{"formula": "Zn2Hg2S3Se", "sg": "Pmm2, orthorhombic", "case": "+1.6% uniaxial strain along [100], other dimensions held", "xc": "GGA-PBE", "remark": "doubtful: the gap is so narrow that the bands may be inverted", "CBM effective mass [mₑ]": 0.04}
{"formula": "KH", "sg": "Fm-3m", "xc": "GGA-PBEsol", "CBM effective mass [mₑ]": 0.50}
{"formula": "InGaAl2Sb4", "sg": "P-4m2, tetragonal", "xc": "r²SCAN", "CBM effective mass [mₑ]": 0.13}
{"formula": "Cd4SSe2Te", "sg": "Cm", "case": "-1% uniaxial strain along [010]", "xc": "GGA-PBE", "CBM effective mass [mₑ]": 0.06}
{"formula": "InAlSb2", "sg": "P-4m2", "xc": "GGA-PBE", "CBM effective mass [mₑ]": 0.04}
{"formula": "KScHf2O6", "sg": "Amm2, orthorhombic", "case": "at 15 GPa", "xc": "GGA-PBE", "remark": "doubtful", "CBM effective mass [mₑ]": 2.82}
{"formula": "InGa3AlN5", "sg": "Cm, monoclinic", "xc": "GGA-PBE", "CBM effective mass [mₑ]": 0.14}
{"formula": "GaAlN2", "sg": "P3m1", "case": "+1.2% biaxial strain in the (0001) plane", "xc": "GGA-PBE", "CBM effective mass [mₑ]": 0.22}
{"formula": "Ga5AlN6", "sg": "P3m1, trigonal", "case": "-1.5% biaxial strain in the (0001) plane, other dimensions held", "xc": "PBEsol+D3(BJ)", "CBM effective mass [mₑ]": 0.20}
{"formula": "MgZnO2", "sg": "Pmn21, orthorhombic", "case": "+1% uniaxial strain along [010]", "xc": "mBJ", "CBM effective mass [mₑ]": 0.41}
{"formula": "K2PdC2", "sg": "P-3m1, trigonal", "case": "-0.75% biaxial strain in the (10-10) plane", "xc": "GGA-PBEsol", "remark": "doubtful", "CBM effective mass [mₑ]": 0.35}
{"formula": "In2GaAlN4", "sg": "P3m1", "case": "+0.5% biaxial strain in the (11-20) plane", "xc": "GGA-PBE", "CBM effective mass [mₑ]": 0.08}
{"formula": "Pb2ZrHfO6", "sg": "Amm2, orthorhombic", "xc": "GGA-PBEsol", "CBM effective mass [mₑ]": 0.34}
{"formula": "Ag2MnV3O8", "sg": "R3m, rhombohedral", "xc": "GGA-PBE", "remark": "not the ground state", "CBM effective mass [mₑ]": 2.03}
{"formula": "YSc2In2N5", "sg": "P-1, triclinic", "xc": "GGA-PBEsol", "CBM effective mass [mₑ]": 0.44}
{"formula": "In4Al2P5Sb", "sg": "Pm, monoclinic", "case": "-3% uniaxial strain along [001]", "xc": "PBE+D3(BJ)", "CBM effective mass [mₑ]": 0.10}
{"formula": "TaMo2ReS8", "sg": "Pmm2, orthorhombic", "case": "+2% biaxial strain in the (010) plane, other dimensions held", "xc": "PBE+D3(BJ)", "remark": "doubtful", "CBM effective mass [mₑ]": 1.08}
{"formula": "SnSi3O8", "sg": "P2/m, monoclinic", "case": "-1.5% uniaxial strain along [001]", "xc": "GGA-PBEsol", "CBM effective mass [mₑ]": 0.41}
{"formula": "Cd3SiGe2N6", "sg": "C2/m, monoclinic", "case": "on the lattice of Zn3SiGe2N6", "xc": "r²SCAN", "remark": "doubtful", "CBM effective mass [mₑ]": 0.58}
{"formula": "Mo2SeS3", "case": "two-dimensional (2D) nanosheet, -0.8% biaxial strain in its plane", "xc": "PW91", "CBM effective mass [mₑ]": 0.53}
{"formula": "β-Si3N4", "case": "+3.6% uniaxial strain along [1-100]", "experimental value": "Si3N4 (amorphous): electron mass 0.5 m_e (film, approximate value)", "xc": "GFN1-xTB (tight binding)", "CBM effective mass [mₑ]": 1.29}
{"formula": "wurtzite CdTe", "case": "+2% biaxial strain in the (0001) plane", "experimental value": "unstrained CdTe (zincblende, F-43m): electron mass 0.096 m_e (298 K)", "xc": "revPBE", "CBM effective mass [mₑ]": 0.06}
{"formula": "Sn3S5Se", "sg": "P3m1, trigonal", "case": "at 1 GPa", "xc": "LDA", "CBM effective mass [mₑ]": 0.29}
{"formula": "W2MoO9", "sg": "Cmmm, orthorhombic", "case": "-1% uniaxial strain along [100]", "xc": "GGA-PBE", "remark": "doubtful: the gap is so narrow that the bands may be inverted", "CBM effective mass [mₑ]": 0.23}